Relaxed structures from a DFT study of a regular O atom near the interface of amorphous SiO2 on β-Ga2O3(-201)

They can include metastable forms and reference structures, such as a clean host or a free molecule. Learned potentials proposed many of the starting structures, and made any amorphous part.

A reaction's end (Ga60HO156Si33, charge +1), relaxed in r2SCAN:
250
Lattice="10.5862 0 0 0.3246 10.5813 0 0 0 27.0751" pbc="T T T"
Ga 4.102 6.84 0.298
Ga 8 0.599 0.37
Ga 10.27 2.893 0.636
Ga 1.764 4.768 0.687
O 9.788 1.111 0.842
O 3.517 5.172 0.851
O 5.826 7.178 0.901
O 8.057 9.4 0.898
O 1.429 3.035 1.13
O 8.974 6.538 1.054
O 2.075 0.332 1.226
Ga 6.382 8.844 1.31
O 10.767 8.887 1.268
O 6.953 1.641 1.422
O 3.042 8.002 1.389
O 4.122 2.385 1.481
O 6.302 4.481 1.463
O 5.143 10.116 1.526
O 9.083 3.857 1.589
O 0.845 5.973 1.706
Ga 4.563 4.096 2.215
Ga 0.158 0.082 2.276
Ga 5.323 1.218 2.339
Ga 7.449 3.241 2.306
Ga 6.591 6.112 2.328
Ga 9.041 8.46 2.27
Ga 2.48 2.099 2.408
Ga 1.487 7.549 2.428
Ga 3.53 9.613 2.412
Ga 9.702 5.462 2.535
O 7.206 8.001 2.978
O 0.796 1.522 3.325
O 1.713 9.316 3.332
O 9.533 10.054 3.27
O 2.988 3.681 3.413
O 5.09 5.681 3.396
O 10.046 7.287 3.422
O 3.493 0.747 3.463
O 5.79 2.878 3.461
O 7.962 5.318 3.455
O 6.363 0.109 3.652
O 8.53 2.287 3.675
O 4.534 8.548 3.688
O 10.714 4.391 3.76
O 2.318 6.548 3.81
Ga 8.037 0.607 4.163
Ga 10.234 2.685 4.196
Ga 1.849 4.824 4.233
Ga 4.051 6.876 4.261
Ga 6.199 9.046 4.252
Ga 1.552 9.42 5.217
Ga 3.416 0.941 5.3
Ga 5.596 3.085 5.261
Ga 7.782 5.219 5.289
Ga 9.946 7.316 5.283
O 5.093 1.418 5.891
O 7.28 3.557 5.888
O 9.458 5.658 5.926
O 1.028 7.781 5.881
O 3.217 9.848 5.865
O 0.064 0.031 6.022
O 6.597 6.41 6.039
O 8.738 8.503 6.01
O 7.892 0.711 6.054
O 2.263 2.15 6.08
O 10.095 2.809 6.078
O 4.443 4.259 6.084
O 1.682 4.923 6.107
O 3.867 7.034 6.112
O 6.024 9.163 6.084
Ga 9.4 10.038 7.025
Ga 6.103 0.361 7.109
Ga 0.706 1.565 7.07
Ga 8.308 2.451 7.065
Ga 2.901 3.672 7.111
Ga 10.518 4.545 7.104
Ga 5.06 5.79 7.096
Ga 2.092 6.665 7.078
Ga 7.209 7.92 7.096
Ga 4.252 8.801 7.108
O 9.5 1.209 8.088
O 3.282 5.418 8.12
O 5.471 7.555 8.109
O 2.707 8.192 8.114
O 7.616 9.675 8.082
O 4.871 10.353 8.131
O 6.79 1.867 8.193
O 1.107 3.32 8.159
O 8.966 3.931 8.187
O 0.544 6.081 8.154
O 1.705 0.507 8.322
O 6.092 4.726 8.334
O 8.234 6.833 8.349
O 10.4 8.967 8.284
O 3.918 2.624 8.387
Ga 9.942 7.281 8.831
Ga 1.532 9.398 8.802
Ga 7.781 5.133 8.88
Ga 3.385 0.951 8.962
Ga 5.601 3.062 8.961
Ga 9.333 1.359 9.916
Ga 7.391 9.863 9.917
Ga 0.944 3.444 10.024
Ga 3.121 5.543 9.963
Ga 5.286 7.684 9.956
O 9.108 10.272 10.444
O 4.811 5.992 10.486
O 6.993 8.153 10.507
O 0.39 1.797 10.593
O 2.614 3.907 10.627
O 1.356 9.443 10.648
O 9.79 7.363 10.717
O 4.203 8.933 10.685
O 5.96 0.391 10.827
O 3.142 1.165 10.784
O 5.595 3.253 10.829
O 7.657 5.183 10.773
O 2.012 6.793 10.751
O 10.343 4.604 10.933
O 8.3 2.29 11.269
Ga 10.283 9.216 11.49
Ga 7.945 6.955 11.553
Ga 0.506 6.189 11.695
Ga 2.708 8.379 11.716
Ga 5.704 4.924 11.809
Ga 1.493 0.726 11.897
Ga 4.645 10.479 11.934
Ga 6.404 1.871 11.975
Ga 3.534 2.816 12.007
Ga 8.767 4.116 11.976
O 10.386 0.159 12.62
O 6.358 6.474 12.631
O 8.715 8.749 12.585
O 2.928 10.009 12.676
O 4.75 1.6 12.794
O 0.676 7.876 12.833
Ga 9.127 1.399 12.921
O 1.925 2.315 12.932
O 4.188 4.423 12.857
O 1.406 5.167 13.025
O 8.932 5.996 12.95
O 3.617 7.281 12.996
O 6.976 3.698 13.172
O 5.651 9.382 13.193
O 9.681 3.1 13.345
H 9.206 8.326 13.303
O 7.467 0.766 13.353
Ga 3.083 5.681 13.622
Ga 0.839 3.54 13.745
Ga 5.339 7.63 13.691
Ga 7.367 9.598 13.656
Si 8.381 6.562 14.45
Si 0.608 7.897 14.475
O 7.38 7.871 14.512
Si 6.976 3.853 14.834
O 0.907 9.397 14.939
O 9.757 7.301 14.984
O 1.664 6.846 15.079
O 7.787 5.248 15.186
O 4.825 7.223 15.38
O 7.658 2.54 15.51
O 5.489 3.96 15.497
O 0.722 4.19 15.453
O 9.257 0.379 15.592
O 3.137 5.141 15.654
Si 1.503 5.477 15.977
Si 0.489 10.442 16.099
O 1.13 1.153 16.299
Si 8.103 1.253 16.38
O 3.219 2.778 16.417
Si 4.173 4.074 16.414
Si 4.843 8.019 16.748
O 6.853 0.32 16.838
O 3.9 9.364 16.819
O 6.374 8.464 17.121
Si 2.106 2.003 17.307
O 0.936 5.937 17.384
O 0.503 9.534 17.423
O 8.893 1.701 17.701
O 4.471 4.555 17.932
O 4.23 7.122 17.967
Si 6.75 9.778 17.98
O 3.011 1.046 18.213
O 8.082 4.131 18.16
O 1.286 2.958 18.331
Si 3.805 10.101 18.278
O 9.122 6.421 18.684
Si 4.854 5.898 18.806
O 6.456 6.117 18.786
Si 10.741 6.269 18.772
O 5.364 10.123 18.801
Si 8.425 2.716 18.855
Si 0.991 9.201 18.937
O 8.002 9.528 18.985
Si 7.881 5.453 19.084
O 2.583 9.423 19.125
O 0.732 7.658 19.304
O 7.048 2.187 19.535
Si 0.598 3.44 19.735
O 9.692 2.82 19.847
O 0.512 5.054 19.752
O 10.551 10.107 19.82
Si 9.001 9.798 20.249
O 4.284 5.898 20.316
O 7.881 4.962 20.622
Si 6.924 1.549 21.036
O 8.095 0.454 21.085
O 1.381 3.044 21.065
O 5.476 0.869 21.264
O 9.095 8.558 21.288
O 3.299 10.285 21.714
Si 4.374 5.591 21.928
Si 7.283 4.348 22.007
O 7.309 2.729 22.064
O 5.72 4.723 22.146
Si 4.125 0.815 22.156
O 3.538 2.301 22.161
Si 2.328 3.335 22.34
O 3.012 4.798 22.327
O 0.872 8.795 22.526
Si 9.81 8.662 22.751
Si 2.152 9.78 22.814
O 4.501 6.878 22.909
O 8.255 4.921 23.153
O 1.18 0.588 23.298
O 9.266 10.014 23.483
O 9.301 7.352 23.559
O 4.543 0.512 23.686
O 1.469 3.097 23.72
O 3.053 9.19 24.016
Si 8.255 6.221 24.116
O 6.716 6.632 24.246
Si 0.918 1.723 24.393
Si 5.207 7.178 24.373
O 5.518 8.758 24.648
Si 4.395 9.891 24.64
O 9.924 1.605 24.745
Si 8.992 0.245 24.881
O 8.712 5.799 25.593
O 4.267 6.67 25.573
O 7.674 0.723 25.655
O 1.666 1.427 25.818
O 9.923 9.695 25.898
O 4.079 10.467 26.122
O 0.233 7.224 26.308
O 1.802 9.371 26.334
Si 2.257 0.167 26.665
O 10.709 4.632 26.711
Si 0.368 8.777 26.687
Si 9.78 6.038 26.755

A reaction's end (Ga60HO156Si33, charge +1), relaxed in HSE06:
250
Lattice="10.5862 0 0 0.3246 10.5813 0 0 0 27.0751" pbc="T T T"
Ga 4.101 6.848 0.302
Ga 7.992 0.615 0.363
Ga 10.257 2.916 0.657
Ga 1.751 4.785 0.694
O 9.772 1.136 0.841
O 3.502 5.187 0.849
O 5.815 7.196 0.917
O 8.044 9.422 0.902
O 1.421 3.05 1.122
O 8.968 6.554 1.053
O 2.069 0.341 1.214
Ga 6.375 8.859 1.32
O 10.757 8.908 1.267
O 6.941 1.657 1.412
O 3.037 8.015 1.388
O 4.111 2.402 1.491
O 6.286 4.499 1.478
O 5.136 10.13 1.535
O 9.068 3.879 1.599
O 0.83 5.996 1.703
Ga 4.548 4.112 2.219
Ga 0.142 0.102 2.274
Ga 5.315 1.235 2.333
Ga 7.433 3.253 2.3
Ga 6.571 6.128 2.341
Ga 9.029 8.487 2.277
Ga 2.468 2.118 2.408
Ga 1.483 7.566 2.424
Ga 3.518 9.63 2.41
Ga 9.685 5.487 2.54
O 7.191 8.031 2.98
O 0.775 1.548 3.309
O 1.7 9.331 3.33
O 9.518 10.08 3.264
O 2.968 3.704 3.404
O 5.067 5.704 3.397
O 10.026 7.31 3.422
O 3.469 0.764 3.462
O 5.778 2.892 3.462
O 7.948 5.354 3.461
O 6.353 0.13 3.651
O 8.519 2.303 3.671
O 4.521 8.566 3.689
O 10.705 4.408 3.754
O 2.306 6.562 3.805
Ga 8.025 0.627 4.165
Ga 10.218 2.706 4.196
Ga 1.834 4.842 4.236
Ga 4.033 6.898 4.263
Ga 6.18 9.073 4.252
Ga 1.545 9.428 5.219
Ga 3.41 0.948 5.3
Ga 5.594 3.089 5.264
Ga 7.774 5.233 5.295
Ga 9.938 7.328 5.284
O 5.086 1.423 5.885
O 7.275 3.568 5.881
O 9.454 5.667 5.911
O 1.021 7.789 5.871
O 3.209 9.858 5.859
O 0.06 0.04 6.024
O 6.589 6.418 6.046
O 8.733 8.513 6.014
O 7.89 0.724 6.053
O 2.262 2.15 6.095
O 10.091 2.819 6.079
O 4.444 4.26 6.096
O 1.681 4.929 6.109
O 3.852 7.042 6.114
O 6.019 9.174 6.083
Ga 9.393 10.049 7.019
Ga 6.092 0.373 7.114
Ga 0.698 1.571 7.068
Ga 8.298 2.469 7.073
Ga 2.895 3.683 7.11
Ga 10.505 4.558 7.108
Ga 5.052 5.801 7.092
Ga 2.081 6.681 7.087
Ga 7.2 7.933 7.093
Ga 4.232 8.815 7.113
O 9.49 1.224 8.091
O 3.28 5.43 8.128
O 0.529 6.101 8.132
O 5.448 7.567 8.099
O 2.681 8.219 8.113
O 7.607 9.693 8.083
O 4.854 10.368 8.123
O 6.77 1.886 8.177
O 1.098 3.328 8.159
O 8.944 3.962 8.173
O 1.684 0.512 8.337
O 6.084 4.747 8.345
O 8.231 6.845 8.332
O 10.388 8.98 8.278
O 3.91 2.637 8.393
Ga 9.933 7.296 8.826
Ga 1.503 9.408 8.84
Ga 7.77 5.162 8.898
Ga 3.369 0.963 8.952
Ga 5.595 3.081 8.956
Ga 9.357 1.326 9.918
Ga 5.28 7.684 9.942
Ga 7.418 9.84 9.925
Ga 0.962 3.426 10.02
Ga 3.151 5.53 9.972
O 4.828 6.001 10.52
O 6.983 8.129 10.459
O 9.123 10.259 10.472
O 0.402 1.787 10.603
O 2.629 3.896 10.626
O 2.031 6.778 10.738
O 9.809 7.329 10.701
O 4.208 8.92 10.707
O 1.303 9.425 10.686
O 3.147 1.15 10.778
O 5.624 3.265 10.823
O 7.656 5.223 10.796
O 5.994 0.355 10.87
O 10.364 4.593 10.902
O 8.324 2.309 11.239
Ga 7.986 7.038 11.597
Ga 10.216 9.164 11.626
Ga 0.516 6.183 11.658
Ga 2.675 8.389 11.693
Ga 5.755 4.945 11.83
Ga 1.487 0.707 11.901
Ga 8.795 4.13 11.931
Ga 4.645 10.484 11.925
Ga 6.409 1.889 11.96
Ga 3.536 2.817 12.01
O 10.38 0.164 12.649
O 8.653 8.602 12.571
O 6.402 6.513 12.704
O 2.939 10.004 12.672
O 4.753 1.602 12.773
O 4.203 4.435 12.845
O 0.692 7.847 12.826
Ga 9.144 1.434 12.873
O 1.929 2.309 12.927
O 8.973 5.932 12.939
O 1.405 5.154 13
O 3.579 7.276 12.976
O 6.962 3.695 13.17
O 5.686 9.386 13.233
O 7.489 0.811 13.314
O 9.687 3.121 13.322
Ga 7.448 9.623 13.395
Ga 3.069 5.666 13.595
Ga 5.259 7.654 13.62
Ga 0.842 3.538 13.731
Si 8.5 6.472 14.427
Si 0.595 7.854 14.457
O 7.499 7.836 14.698
Si 6.983 3.831 14.825
O 0.864 9.351 14.946
O 1.717 6.842 15.045
O 9.847 7.126 15.051
O 7.822 5.206 15.176
O 0.763 4.191 15.438
O 4.889 7.253 15.351
O 7.656 2.516 15.502
O 5.508 3.952 15.51
O 9.27 0.374 15.625
H 7.22 7.96 15.641
O 3.167 5.142 15.657
Si 1.53 5.485 15.955
Si 0.494 10.414 16.101
O 1.168 1.101 16.311
Si 8.117 1.251 16.388
O 3.233 2.781 16.436
Si 4.19 4.072 16.418
Si 4.845 8.021 16.726
O 3.913 9.356 16.806
O 6.87 0.323 16.87
O 6.418 8.47 17.039
Si 2.135 1.972 17.309
O 0.971 5.94 17.367
O 0.505 9.51 17.426
O 8.893 1.716 17.707
O 4.504 4.566 17.931
O 4.286 7.128 17.959
Si 6.775 9.767 17.978
O 3.074 1.03 18.2
O 8.083 4.132 18.178
O 1.301 2.897 18.343
Si 3.817 10.077 18.272
O 9.155 6.401 18.688
Si 4.893 5.898 18.807
O 6.492 6.132 18.794
Si 10.775 6.25 18.755
O 5.377 10.038 18.788
Si 8.43 2.718 18.867
Si 0.993 9.18 18.933
O 8.007 9.482 18.986
Si 7.908 5.45 19.103
O 2.586 9.42 19.11
O 0.76 7.635 19.301
O 7.057 2.186 19.546
Si 0.615 3.416 19.73
O 0.551 5.027 19.719
O 9.702 2.82 19.848
O 10.548 10.075 19.815
O 4.317 5.904 20.312
Si 9.003 9.774 20.253
O 7.897 4.96 20.637
Si 6.928 1.541 21.04
O 8.089 0.435 21.07
O 1.388 3.035 21.066
O 5.48 0.864 21.262
O 9.098 8.546 21.297
O 3.308 10.273 21.712
Si 4.391 5.582 21.924
Si 7.294 4.338 22.017
O 7.319 2.719 22.066
O 5.732 4.711 22.14
Si 4.129 0.805 22.154
O 3.543 2.289 22.153
Si 2.339 3.327 22.334
O 3.029 4.786 22.305
O 0.874 8.796 22.528
Si 9.816 8.653 22.758
Si 2.157 9.778 22.811
O 4.511 6.86 22.911
O 8.256 4.911 23.166
O 1.196 0.591 23.28
O 9.268 10.001 23.488
O 9.311 7.339 23.555
O 4.544 0.504 23.682
O 1.482 3.094 23.713
O 3.052 9.187 24.011
Si 8.262 6.218 24.121
O 6.727 6.64 24.237
Si 0.927 1.719 24.38
Si 5.215 7.173 24.372
O 5.515 8.756 24.634
Si 4.393 9.885 24.635
O 9.934 1.598 24.717
Si 8.996 0.25 24.875
O 7.684 0.741 25.644
O 8.712 5.808 25.599
O 4.286 6.673 25.578
O 1.671 1.421 25.801
O 9.919 9.711 25.904
O 4.073 10.46 26.114
O 10.807 7.241 26.31
O 1.793 9.376 26.33
Si 2.253 0.167 26.659
O 10.698 4.648 26.722
Si 0.359 8.79 26.692
Si 9.776 6.052 26.765

A reaction's end (Ga60HO156Si33, charge +1), relaxed in HSE06:
250
Lattice="10.5862 0 0 0.3246 10.5813 0 0 0 27.0751" pbc="T T T"
Ga 4.106 6.835 0.294
Ga 7.996 0.6 0.359
Ga 10.26 2.904 0.646
Ga 1.755 4.771 0.686
O 9.774 1.125 0.842
O 3.506 5.174 0.844
O 5.818 7.18 0.916
O 8.047 9.408 0.9
O 1.42 3.041 1.124
O 8.977 6.548 1.052
O 2.068 0.335 1.216
Ga 6.378 8.844 1.313
O 10.765 8.895 1.266
O 6.944 1.641 1.409
O 3.04 8.003 1.38
O 4.114 2.387 1.484
O 6.291 4.483 1.473
O 5.139 10.114 1.533
O 9.07 3.866 1.592
O 0.836 5.979 1.701
Ga 4.552 4.096 2.21
Ga 0.146 0.089 2.27
Ga 5.317 1.22 2.326
Ga 7.436 3.236 2.293
Ga 6.574 6.112 2.337
Ga 9.033 8.468 2.268
Ga 2.471 2.102 2.402
Ga 1.486 7.554 2.415
Ga 3.52 9.617 2.404
Ga 9.688 5.472 2.533
O 7.195 8.014 2.976
O 0.779 1.532 3.309
O 1.704 9.316 3.325
O 9.523 10.061 3.26
O 2.973 3.688 3.397
O 5.072 5.686 3.393
O 10.029 7.293 3.417
O 3.473 0.749 3.458
O 5.781 2.875 3.455
O 7.951 5.338 3.457
O 6.355 0.115 3.646
O 8.519 2.286 3.667
O 4.523 8.551 3.682
O 10.703 4.394 3.752
O 2.308 6.549 3.797
Ga 8.028 0.607 4.157
Ga 10.219 2.691 4.187
Ga 1.836 4.827 4.219
Ga 6.183 9.057 4.243
Ga 4.035 6.883 4.25
Ga 1.541 9.414 5.211
Ga 3.409 0.93 5.295
Ga 5.597 3.065 5.256
Ga 7.777 5.213 5.289
Ga 9.938 7.309 5.274
O 5.086 1.401 5.881
O 7.276 3.549 5.878
O 9.453 5.652 5.915
O 1.022 7.771 5.861
O 3.207 9.838 5.85
O 0.057 0.025 6.015
O 7.89 0.695 6.045
O 6.595 6.396 6.049
O 8.736 8.487 6.017
O 2.257 2.13 6.087
O 10.087 2.805 6.071
O 4.45 4.236 6.091
O 1.685 4.908 6.092
O 3.857 7.022 6.102
O 6.019 9.152 6.075
Ga 9.393 10.031 7.016
Ga 6.093 0.34 7.106
Ga 0.693 1.552 7.067
Ga 8.302 2.447 7.061
Ga 2.892 3.662 7.094
Ga 10.508 4.532 7.094
Ga 5.055 5.779 7.082
Ga 2.089 6.659 7.062
Ga 7.202 7.913 7.091
Ga 4.231 8.796 7.101
O 9.488 1.213 8.082
O 3.282 5.41 8.11
O 0.547 6.067 8.118
O 5.448 7.547 8.093
O 2.683 8.193 8.102
O 7.6 9.652 8.088
O 4.846 10.349 8.109
O 6.777 1.856 8.152
O 1.088 3.312 8.152
O 8.941 3.943 8.183
O 1.684 0.491 8.325
O 6.081 4.727 8.347
O 8.229 6.828 8.35
O 10.4 8.958 8.255
O 3.903 2.616 8.378
Ga 9.951 7.271 8.776
Ga 1.51 9.388 8.83
Ga 3.364 0.944 8.943
Ga 5.597 3.042 8.911
Ga 7.765 5.141 8.906
Ga 9.332 1.334 9.915
Ga 3.123 5.51 9.946
Ga 5.256 7.672 9.928
Ga 7.422 9.789 9.94
Ga 0.921 3.426 10.017
O 9.132 10.248 10.415
O 4.803 5.986 10.5
O 6.954 8.075 10.504
O 0.385 1.78 10.586
O 2.597 3.882 10.608
O 2.041 6.763 10.743
O 9.863 7.296 10.651
O 4.178 8.903 10.68
O 1.309 9.419 10.675
O 5.963 0.332 10.798
O 3.126 1.141 10.767
O 5.643 3.197 10.776
O 7.611 5.237 10.82
O 10.325 4.582 10.939
O 8.3 2.286 11.267
Ga 8.141 7.054 11.505
Ga 10.237 9.201 11.605
Ga 5.684 4.842 11.711
Ga 0.538 6.164 11.664
Ga 2.668 8.375 11.708
Ga 1.474 0.702 11.893
Ga 6.415 1.796 11.935
Ga 4.641 10.458 11.902
Ga 3.499 2.771 12
Ga 8.744 4.124 11.995
O 8.673 8.642 12.449
O 10.376 0.176 12.64
O 4.752 1.581 12.743
O 2.932 10 12.662
O 4.171 4.381 12.794
O 6.144 6.355 12.829
O 0.689 7.852 12.82
Ga 9.11 1.407 12.926
O 1.905 2.295 12.928
O 8.877 5.987 12.949
O 1.405 5.143 13.007
O 3.565 7.287 13.015
O 6.976 3.716 13.182
O 5.686 9.387 13.15
O 7.47 0.722 13.316
O 9.67 3.103 13.348
Ga 7.472 9.489 13.505
Ga 3.086 5.643 13.575
H 6.521 5.888 13.582
Ga 0.828 3.529 13.744
Ga 5.18 7.779 13.781
Si 8.441 6.622 14.451
Si 0.585 7.898 14.456
O 7.377 7.854 14.502
Si 6.994 3.847 14.844
O 0.882 9.394 14.939
O 7.749 5.291 15.134
O 1.668 6.858 15.051
O 9.8 7.247 15.054
O 0.745 4.201 15.44
O 7.678 2.546 15.517
O 5.502 3.967 15.495
O 4.796 7.29 15.454
O 9.272 0.402 15.627
O 3.152 5.15 15.611
Si 1.513 5.5 15.948
Si 0.504 10.451 16.102
O 1.162 1.152 16.299
Si 8.123 1.27 16.412
O 3.23 2.807 16.43
Si 4.182 4.101 16.405
Si 4.848 8.074 16.825
O 6.868 0.371 16.906
O 3.903 9.409 16.875
O 6.381 8.516 17.162
Si 2.119 2.021 17.309
O 0.965 5.94 17.37
O 0.531 9.56 17.432
O 8.919 1.745 17.717
O 4.487 4.609 17.91
O 4.253 7.171 18.038
Si 6.755 9.824 18.026
O 3.031 1.092 18.234
O 8.088 4.15 18.184
O 1.287 2.967 18.327
Si 3.811 10.149 18.327
O 9.155 6.421 18.696
Si 4.881 5.918 18.825
O 6.481 6.136 18.801
Si 10.776 6.28 18.757
O 5.368 10.162 18.845
Si 8.45 2.742 18.88
Si 1 9.223 18.944
O 7.995 9.547 19.03
Si 7.905 5.473 19.105
O 2.582 9.479 19.163
O 0.765 7.671 19.281
O 7.087 2.198 19.567
Si 0.629 3.463 19.735
O 0.561 5.074 19.742
O 10.549 10.109 19.825
O 9.719 2.859 19.864
O 4.318 5.878 20.334
Si 9.009 9.808 20.278
O 7.894 4.985 20.641
O 8.114 0.461 21.123
Si 6.955 1.566 21.066
O 1.425 3.067 21.055
O 5.503 0.902 21.293
O 9.117 8.564 21.305
O 3.336 10.296 21.732
Si 4.402 5.59 21.947
Si 7.308 4.363 22.025
O 7.345 2.748 22.086
Si 4.152 0.829 22.18
O 3.55 2.306 22.197
O 5.745 4.726 22.174
Si 2.346 3.346 22.348
O 3.039 4.803 22.348
O 0.902 8.805 22.528
Si 9.844 8.663 22.759
Si 2.179 9.792 22.817
O 4.527 6.882 22.916
O 8.281 4.936 23.166
O 1.203 0.599 23.29
O 9.297 10.007 23.495
O 9.341 7.352 23.564
O 4.574 0.514 23.705
O 1.468 3.107 23.714
O 3.07 9.202 24.022
Si 8.283 6.238 24.121
O 6.749 6.665 24.236
Si 0.929 1.729 24.384
Si 5.233 7.184 24.378
O 9.939 1.603 24.736
O 5.525 8.763 24.67
Si 4.408 9.898 24.65
Si 9.006 0.25 24.881
O 7.687 0.735 25.643
O 8.722 5.818 25.6
O 4.303 6.661 25.574
O 1.676 1.432 25.806
O 9.919 9.708 25.915
O 4.079 10.474 26.128
O 0.238 7.235 26.313
O 1.797 9.383 26.326
Si 2.255 0.174 26.659
O 10.703 4.64 26.717
Si 0.368 8.787 26.689
Si 9.788 6.049 26.762
